According to HSE06 ΔSCF on r²SCAN+rVV10 geometries, a surface Si atom (bonded to H and 2 Si, and to S of the adsorbate; 0.1 Å above the adsorbate-free surface's top heavy atom) beside reacted COS (inserted into a surface Si-Si bond) on H–Si(100)(2×1) with one Si–H bond per dimer atom (at a coverage of 0.85/nm²) (remark: its lab check passed, but had no case like this; other products may be lower) has a Si 2p3/2 core-level binding energy (CLBE, from the surface's pre-adsorption vacuum level, aligned to one measured peak) of 104.71 eV and a silicon 2p3/2 core-electron binding energy shift (ΔCEBE) from the same level in the substrate of 0.80 eV.

According to PBEsol ΔSCF on r²SCAN+rVV10 geometries, a surface Si atom (bonded to 4 Ni and Si, and to B of the adsorbate; 0.1 Å above the adsorbate-free surface's top heavy atom) beside reacted B2H6 (split into B2H5 (on Ni and Si) and H (on Si)) on clean NiSi(010) surface (indexed in Pnma with b as the shortest axis) (at a coverage of 0.89/nm²) (remark: its lab check passed, but had no case like this; the thin slab distorts; the surface is metastable, as it has a lower form; other products may be lower) has a Si 2p3/2 core-level binding energy (CLBE, Fermi-level reference, aligned to one measured peak) of 99.34 eV and a silicon 2p3/2 core-electron binding energy shift (ΔCEBE) from the same level in the substrate of -0.43 eV.

According to PBEsol ΔSCF on r²SCAN+rVV10 geometries, a surface Si atom (bonded to 4 O, and to O of the adsorbate; 1.5 Å below the adsorbate-free surface's top heavy atom) beside intact adsorbed tBuCOOH on dried a-SiO2 slab with a free OH coverage of 1.4 nm⁻² and strained Si exposed at the surface (at a coverage of 0.69/nm²) (remark: its lab check passed, but had no case like this; one small patch, and a learned potential made the glass; the surface is metastable, as it has a lower form; at best metastable, as a reacted form is lower) has a Si 2p3/2 core-level binding energy (CLBE, from the surface's pre-adsorption vacuum level, aligned to one measured peak) of 109.33 eV and a silicon 2p3/2 core-electron binding energy shift (ΔCEBE) from the same level in the substrate of 0.76 eV.

According to PBEsol ΔSCF on r²SCAN+rVV10 geometries, a surface Si atom (bonded to 3 Si and 4 Ti, and to Ru of the adsorbate; 0.7 Å below the adsorbate-free surface's top heavy atom) beside intact adsorbed RuO4 on clean C54 TiSi2(001) surface (at a coverage of 0.64/nm²) (remark: its lab check passed, but had no case like this; the thin slab distorts; the surface is metastable, as it has a lower form; partly dissociated, with a bond stretched by over 18%; at best metastable, as a reacted form is lower; a bond of the surface opens) has a Si 2p3/2 core-level binding energy (CLBE, Fermi-level reference, aligned to one measured peak) of 99.11 eV and a silicon 2p3/2 core-electron binding energy shift (ΔCEBE) from the same level in the substrate of -0.05 eV.